First-principles data

Compound  Space group  Functional  Remark  net magnetization [μB per atom]
Ta  P2/m  r²SCAN  -  0.0
Ir3CdSn4  Pmn21  DFT-LDA  -  0.0
Co₂Ni₁₃  P1̄  r²SCAN  -  0.9
CuZrNS  R-3m  r²SCAN  -  0.0
CuSn₄S₈  F4̄3m  r²SCAN  -  0.0
NaCdInI4  Pnma  r²SCAN  -  0.0
BiBTeO₅  P1̄  r²SCAN  -  0.0
TbCrSi  P4/nmm  r²SCAN  4f moments left out  0.0